Computed values

film of P6/mmm LaZn5(10-10) on P4mm BaTiO3(110); r2SCAN+rVV10 (remark: this method failed a lab check: work of separation); work of separation 2.26 J m-2